{"compound": "Hf-Zr-Rh-Cu compound HfZr5Rh4Cu2", "space_group": "I4mm", "system": "+1.5% equibiaxial strain in (110)", "method": "r2SCAN", "near-Fermi-level density of states (DOS, window half-width ≈ 0.4 eV) [states/eV per atom]": 0.812, "energy relative to the unstrained structure [meV atom⁻¹]": 2.456, "average of the two in-plane principal stresses (tension taken as positive) [GPa]": 1.573}